rigid-ion Morse (force field) gives rhombohedral ordered Mg0.5Zn0.5O in #166 a shear modulus (Hill average) of 106.8 GPa, a Young's modulus (Hill average) of 267.1 GPa and an energy relative to the Pmn21 structure of -116.7 meV/atom.